DFT results

Within DFT-r2SCAN, MnCoNi4 [Pmm2] (under 5 GPa) is found to have a longest Mn–X distance (X = first-shell neighbor) of 2.541 Å and a volume strain εV of -2.504 %.
BaMnSO [P2_1/m] (biaxially strained by -1% in the (010) plane) was studied in DFT-HSE06, where its longest Mn–X distance (X = first-shell neighbor) equals 1.988 Å and its lattice strain Δd/d0 of the (010) planes equals 0.360 %.
Within DFT-r2SCAN, MnFe2 [Cmcm] (biaxially strained by +1.2% in the (100) plane) is found to have a longest Mn–X distance (X = first-shell neighbor) of 2.476 Å and a lattice strain Δd/d0 of the (100) planes of -0.814 %.
Within DFT-PBEsol, Mn3FeAl4 [P4/mmm] (biaxially strained by +1.5% in the (110) plane) (remark: doubtful) is found to have a longest Mn–X distance (X = first-shell neighbor) of 3.178 Å.